Calculated properties

Task: estimate the LAK result for Al substituting for Zr in a TiN(001)/monoclinic ZrO2(010)/TiN(001) stack carrying 5.5 extra O atoms per nm² (N = 9.2×10¹³ cm⁻², m-ZrO2 site coordinated to 7 O, 10.8 Å from the electrode's outermost plane at interface 1) (remark: one site in one model; not checked against measurements).
Answer: formation energy at the electrode's Fermi level (against fcc Al and hcp Zr) 2.60 eV

Q: What does RPBE//rev-vdW-DF2 give for SiBr2(CH3)2* on Mo(110) (remark: the same calculation in rev-vdW-DF2 missed its lab check)?
A: The adsorption energy (negative if bound) is 0.15 eV and the formation energy (against CH4(g), SiH4(g), HBr(g) and H2(g)) is -0.80 eV.

Task: estimate the harmonic transition-state theory on r²SCAN+rVV10//rev-vdW-DF2 result for dissociation of adsorbed CO into C* and O* on Ir(111) (remark: the same calculation in rev-vdW-DF2 missed its lab check on barriers).
Answer: log10 of the forward rate constant in s⁻¹ (200 °C) -21.8, log10 of the forward rate constant in s⁻¹ (300 °C) -15.9, log10 of the forward rate constant in s⁻¹ (400 °C) -11.8, log10 of the backward rate constant in s⁻¹ (300 °C, per site at unit coverages) -4.7 and log10 of the reaction probability per collision from the gas (300 °C) -11.1

Q: What does PBEsol on r²SCAN geometries give for the Si primary knock-on atom (PKA) in Si (space group Fd-3m) (single 14.3 eV recoil along [-1 -0.48 0.9] in a 144-atom cell at 0 K, 4-fold Si coordination, launched 16° from the vector to a bonded neighbour, initial line of flight passing 0.7 Å from the Si atom 2.3 Å ahead) (remark: not checked against measurements)?
A: The potential energy over the perfect crystal's (at the trajectory's highest frame) is 10.39 eV.